Computed values

compound; symmetry; system; method; remark; result
hydroxylated α-Al2O3(0001) termination with 15.3 μ-OH/nm²; -; "Cl atom (bonded to Si; accepting 2 H bonds from O; one of 2 alike) of intact adsorbed Si2Cl6, 0.73 nm⁻² coverage"; r²SCAN+rVV10; "partly dissociated, with a bond stretched by over 18%; a bond of the surface opens"; "Cl-Si bond distance 2.45 Å; minimum H···A hydrogen-bond distance with this atom as acceptor A and O as donor 1.98 Å; height h above the top non-H atom of the adsorbate-free slab 2.6 Å"
Ir; Fm-3m; C-H pair (interstitial C and interstitial H), 108-site supercell, 2.88 Å apart, sharing 2 host neighbours, C beside 6 Ir, H beside 6 Ir; RPBE on rescaled r²SCAN geometries; not checked against measurements; binding energy (positive for attraction) -0.023 eV